Simulation summary

According to r2SCAN, ScTi₂B₄C in #194 has a bulk modulus B of 231 GPa. According to Boltzmann equation in PET-MAD, on a structure that the potential relaxed and DFT didn't, KNaLiP₇ in #61 (temperature: 300) has a coherence (tunnelling) conductivity normalised to total κL at 300 K (BTE, MLIP force constants) of 50.00 %, a relative weight of the four-phonon channel in the scattering of phonons that carry heat, from MLIP-based Boltzmann transport at 300 K of 18.0 %, a thermal-conductivity-weighted median phonon mean free path at 300 K from the BTE with a machine-learning interatomic potential of 6.1 nm, an a-axis lattice thermal conductivity at 300 K (BTE, machine-learned potential) of 0.39 W m⁻¹ K⁻¹, a bb component of the lattice thermal conductivity tensor at 300 K (BTE with MLIP force constants) of 0.44 W m⁻¹ K⁻¹ and a lattice thermal conductivity κL in the c direction at 300 K from the phonon BTE with a machine learning interatomic potential of 0.18 W m⁻¹ K⁻¹. At the r2SCAN level, NaScS₂ in #166 shows a ΔEf of -2.02 eV per atom. According to HSE06, Ca2HfSnN4 in R-3m has a smallest vertical energy difference, up to 5 eV, between the electron band and the next band near the conduction band edge in HSE06 of 2.07 eV and a limited conduction-band DOS effective mass from HSE06 of 1.27 mₑ. At the Boltzmann equation in PET-MAD, on a structure that the potential relaxed and DFT didn't level, LiCuO₂ in #12 (temperature: 300) shows an average lattice thermal conductivity at 300 K from the Boltzmann transport equation with a machine-learned potential of 13.55 W m⁻¹ K⁻¹, a κph at 300 K along the most thermally conductive direction, from the BTE using a machine learning potential (MLP) of 30.41 W m⁻¹ K⁻¹, a κL along the lowest-κ direction at 300 K (MLIP, BTE) of 4.14 W m⁻¹ K⁻¹, an anisotropy factor κ_lat(max)/κ_lat(min) at T = 300 K from the BTE with MLIP force constants of 7.35, an average lattice thermal conductivity without isotope scattering at 300 K from the Boltzmann transport equation with a machine-learned interatomic potential of 13.68 W m⁻¹ K⁻¹ and an average phonon linewidth as a percentage of frequency at 300 K from a BTE calculation with a machine learning potential (MLP) of 4.09 %. According to r2SCAN, an alpha-Hg₂MoO₄(010) slab has an ionization potential (IP) of 7.12 eV. At the HSE06 level, PbNd₂S₄ in #122 (remark: 4f moments left out) shows a total magnetic moment per atom of 0.00 μB/atom. According to r2SCAN+rVV10, InAsSe₃ in #156 has a total magnetic moment per atom of 0.00 μB/atom. According to r2SCAN, YAg₃OBr₃Cl in #129 has a density ρ of 5.78 g/cm3, an energy relative to competing phases of 45 meV atom⁻¹ and a cohesion energy of 3.72 eV per atom. According to r2SCAN, NaCu₂O₃ in #59 (spin-orbit: if heavy) has an electrical resistivity of a square nanowire 8 nm wide at 300 K (r2SCAN, with any SOC correction) of 9.6 μΩ-cm. According to r2SCAN, ZnSi₂Se in #160 has an average volume per atom of 21.4 A^3/atom. According to Boltzmann equation in PET-MAD, on a structure that the potential relaxed and DFT didn't, CaHgO₂ in #166 (temperature: 300) has a coherence (tunnelling) conductivity normalised to total κL at 300 K (BTE, MLIP force constants) of 1.21 %, a relative weight of the four-phonon channel in the scattering of phonons that carry heat, from MLIP-based Boltzmann transport at 300 K of 6.2 %, a thermal-conductivity-weighted median phonon mean free path at 300 K from the BTE with a machine-learning interatomic potential of 32.6 nm, an a-axis lattice thermal conductivity at 300 K (BTE, machine-learned potential) of 11.79 W m⁻¹ K⁻¹, a bb component of the lattice thermal conductivity tensor at 300 K (BTE with MLIP force constants) of 11.79 W m⁻¹ K⁻¹ and a lattice thermal conductivity κL in the c direction at 300 K from the phonon BTE with a machine learning interatomic potential of 16.47 W m⁻¹ K⁻¹. At the isotropic Eliashberg theory in r2SCAN level, TiV₂C₃ in #71 (spin-orbit: if heavy) shows a Tc (isotropic Migdal–Eliashberg) of 9.0 K. At the r2SCAN level, Mg₅ZrTa₂N₈ in #12 shows a modulus of rigidity of 145 GPa and a Young's modulus of 350 GPa. According to r2SCAN+D4, Li₂Ag₄Te₃ in #164 has a density ρ of 6.37 g/cm3 and an energy relative to competing phases of 35 meV atom⁻¹. According to r2SCAN+U, the (001) surface of NiPtO3 in C2/m has a surface energy σ of 0.94 J m-2. According to r2SCAN+U+rVV10, Mg3NiO4 in I4/mmm has a density ρ of 4.43 g/cm3 and an energy relative to competing phases of -4 meV atom⁻¹. At the r2SCAN, at 300 K with vibrations level, Eu2Cu9In8 in R-3m shows a V(300 K) from r2SCAN with phonon contributions of 18.44 A^3/atom. According to r2SCAN, zeta-V₂O₅ has a ΔEf of -2.46 eV per atom. As measured, V2O5 (Pmmn) has a formation enthalpy of -373 kcal/mol (298 K). According to r2SCAN, the (10-10) surface of CuAl6Ge2 in P-62m has an E_vac − EF of 4.38 eV. At the r2SCAN level, Pd₅InAs in #123 shows a lowest principal value of ρe-ph at 300 K from the r2SCAN functional of 9.79 μΩ-cm, a resistivity anisotropy ρ_max/ρ_min (r2SCAN) of 1.56, a Ziman resistivity ρe-ph at T = 77 K (r²SCAN) of 2.35 μΩ-cm, a temperature coefficient of resistivity (TCR) due to electron-phonon scattering at 300 K, calculated with r2SCAN of 0.352 % per K, an electron transport lifetime τtr at 300 K (Drude model, r2SCAN) of 35.5 fs and a Drude plasma frequency calculated with r2SCAN of 3.27 eV. At the r2SCAN level, Sr2PtIn2As3 in P-6m2 shows a total magnetic moment per atom of 0.00 μB/atom. According to r2SCAN, from the optical spectrum, Ta2Fe3Co in P63/mmc has an intraband plasma energy ħω_p of 3.01 eV. At the r2SCAN level, SrAgAl₄Si₂ in #166 shows a calculated band gap Eg of 0.00 eV.